Crystal, System, Method, Remark, "Average Bader charge per cation in cation layer 1 from each surface, both sides averaged [e]", "Average Bader charge per cation in cation layer 2 from each surface, both sides averaged [e]", "Average Bader charge per cation in cation layer 3 from each surface, both sides averaged [e]"
"c-HfO2 (111) slab in vacuum (Fm-3m, 5 cation layers)", each surface carrying 1 added HF per 44 Å², r2SCAN+rVV10, "not checked against measurements; the film left that phase as it relaxed, and what it became depends on the search", 2.67, 2.68, 2.68